Q: What does r²SCAN+rVV10 give for NbCs2Br4F2 [C2/m, monoclinic]?
A: The mean atomic spin moment of niobium including its induced spin density is 1 μB.

Q: What does r2SCAN give for IrNa2H2F8 [C2/m, monoclinic]?
A: The mean atomic spin moment of iridium including its induced spin density is 1 μB.

Task: estimate the r²SCAN+U result for Sr3Sn2MoO9 [C2/m].
Answer: mean atomic spin moment of molybdenum including its induced spin density 2 μB

Q: What does r²SCAN+rVV10 give for SnCrSe3 [R-3, rhombohedral]?
A: The mean atomic spin moment of chromium including its induced spin density is 3 μB.